Calculations on Zn in place of one Si atom 4.5 Å below the Si-terminated hexagonal MoSi2(10-11) surface with RPBE on rescaled rev-vdW-DF2 geometries (remark: the same calculation in rev-vdW-DF2 missed its lab check on pure metals) yield a substitution energy E_sub (Zn on the Si site, elemental solid reference states) of 0.96 eV.

With r2SCAN+rVV10 on rescaled rev-vdW-DF2 geometries, we obtain for O in place of one Si atom in the top plane of the Si/Ti-terminated C54-TiSi2(131) surface (axes a < b < c, O relaxes off the site) (remark: the same calculation in rev-vdW-DF2 missed its lab check on pure metals) a formation energy of substitutional O on the Si site relative to H2O(g) − H2(g) and Si(s) of -1.40 eV and an energy change on moving the impurity to this site from an equivalent site 4.6 Å below the surface of -3.13 eV.